At the r2SCAN + spin-orbit coupling level, holes in MgGeO3 (space group P2_1/m, no. 11) shows a Seebeck coefficient at 600 K (doping 1e+18 per cm³) of 850 μV/K, a Seebeck coefficient at 600 K (doping 1e+19 per cm³) of 652 μV/K, a Seebeck coefficient at 600 K (doping 1e+20 per cm³) of 454 μV/K and a Seebeck coefficient at 600 K (doping 1e+21 per cm³) of 258 μV/K.